Simulation summary

tetragonal Hf2Pt2AlBi in I-42d by DFT-r2SCAN => Bader volume averaged over Hf sites 14.9 Å3, Bader volume averaged over Pt sites 30.8 Å3, Bader volume averaged over Al sites 8.7 Å3, Bader volume averaged over Bi sites 26.5 Å3
tetragonal Pt5TlSi in P4/mmm by DFT-r2SCAN => Bader volume averaged over Pt sites 18.2 Å3, Bader volume averaged over Tl sites 15.8 Å3, Bader volume averaged over Si sites 7.1 Å3
Ni2CrS4 in Imma by DFT-r2SCAN => Bader volume averaged over Ni sites 11.1 Å3, Bader volume averaged over Cr sites 9.2 Å3, Bader volume averaged over S sites 20.0 Å3
Cu2S in P43212 by DFT-r2SCAN => Bader volume averaged over Cu sites 12.5 Å3, Bader volume averaged over S sites 18.7 Å3
Y2GeS in I41/amd by DFT-r2SCAN => Bader volume averaged over Y sites 15.8 Å3, Bader volume averaged over Ge sites 33.9 Å3, Bader volume averaged over S sites 28.6 Å3
rhombohedral Sc2N in R-3m by DFT-r2SCAN => Bader volume averaged over Sc sites 13.2 Å3, Bader volume averaged over N sites 15.2 Å3
monoclinic NiSc6Se5 in C2/m by DFT-r2SCAN => Bader volume averaged over Ni sites 27.3 Å3, Bader volume averaged over Sc sites 11.5 Å3, Bader volume averaged over Se sites 29.7 Å3
tetragonal ZnGaAl6 in P4/mmm by DFT-r2SCAN => Bader volume averaged over Zn sites 17.3 Å3, Bader volume averaged over Ga sites 20.1 Å3, Bader volume averaged over Al sites 14.9 Å3
HfZr2Mn9 in P3m1 by DFT-r2SCAN => Bader volume averaged over Hf sites 16.2 Å3, Bader volume averaged over Zr sites 15.5 Å3, Bader volume averaged over Mn sites 16.0 Å3
trigonal Rb3Ag2HgCl9 in P-3m1 by r2SCAN+rVV10 => Bader volume averaged over Rb sites 28.7 Å3, Bader volume averaged over Ag sites 15.5 Å3, Bader volume averaged over Hg sites 18.2 Å3, Bader volume averaged over Cl sites 29.4 Å3
cubic PtBiAs in P213 by DFT-r2SCAN => Bader volume averaged over Pt sites 21.7 Å3, Bader volume averaged over Bi sites 23.7 Å3, Bader volume averaged over As sites 19.9 Å3
monoclinic Y2ScZrAs4 in P2/m by DFT-r2SCAN => Bader volume averaged over Y sites 15.3 Å3, Bader volume averaged over Sc sites 11.3 Å3, Bader volume averaged over Zr sites 14.7 Å3, Bader volume averaged over As sites 30.6 Å3
triclinic C9H11ClN2O in P-1 by r2SCAN+rVV10 => Bader volume averaged over C sites 10.6 Å3, Bader volume averaged over H sites 4.7 Å3, Bader volume averaged over O sites 19.7 Å3, Bader volume averaged over N sites 13.7 Å3, Bader volume averaged over Cl sites 35.0 Å3
tetragonal MgTi2Ni2 in P4/mbm by DFT-r2SCAN => Bader volume averaged over Mg sites 6.3 Å3, Bader volume averaged over Ti sites 11.7 Å3, Bader volume averaged over Ni sites 21.6 Å3
triclinic C16H12F16I2N2 in P-1 by r2SCAN+rVV10 => Bader volume averaged over C sites 6.5 Å3, Bader volume averaged over H sites 6.6 Å3, Bader volume averaged over N sites 22.5 Å3, Bader volume averaged over I sites 45.8 Å3, Bader volume averaged over F sites 14.3 Å3
orthorhombic Ba2BeSb2 in Ibam by r2SCAN+rVV10 => Bader volume averaged over Ba sites 30.5 Å3, Bader volume averaged over Be sites 4.7 Å3, Bader volume averaged over Sb sites 51.5 Å3